Within HSE06, interstitial Hf in monoclinic HfO2 (P21/c) (charge -1, spin 1/2, about C1 symmetry, nucleus: O with 5 Hf at 2.12 to 2.30 Å, 2.19 Å from the atom with the most spin) is found to have a ¹⁷O isotropic hyperfine coupling constant of -13.8 MHz, an axial component of the ¹⁷O hyperfine tensor, (A∥ − A_iso)/2 of -1.11 MHz, a ¹⁷O quadrupole coupling constant of 1.65 MHz, a ηQ of 0.49, a net unpaired spin inside the atomic Voronoi polyhedron of 0.006 electrons and a s-orbital spin population in the atom's PAW sphere of 0.001 electrons.

Within DD-PBE0 on HSE06 geometries, the nitrogen interstitial (N_i) in α-quartz SiO2 (charge -2, spin 1/2, about C1 symmetry, nucleus: O with 2 Si at 1.60 Å, 2.87 Å from the atom with the most spin) (remark: this charge is never the stable one) is found to have a ¹⁷O isotropic hyperfine coupling constant of -3.40 MHz, an axial component of the ¹⁷O hyperfine tensor, (A∥ − A_iso)/2 of -1.24 MHz, a ¹⁷O quadrupole coupling constant of -5.83 MHz and a net unpaired spin inside the atomic Voronoi polyhedron of 0.007 electrons.

An indium atom occupying an aluminum lattice site (In_Al) in corundum (Al2O3) (charge +1, spin 1/2, about C1 symmetry, nucleus: O with 4 Al at 1.89 to 2.10 Å, 2.39 Å from the atom with the most spin) was studied in PBEsol on HSE06 geometries, where its ¹⁷O isotropic hyperfine coupling constant equals -19.3 MHz, its axial component of the ¹⁷O hyperfine tensor, (A∥ − A_iso)/2 equals -43.9 MHz, its ¹⁷O quadrupole coupling constant equals -2.96 MHz and its net unpaired spin inside the atomic Voronoi polyhedron equals 0.277 electrons.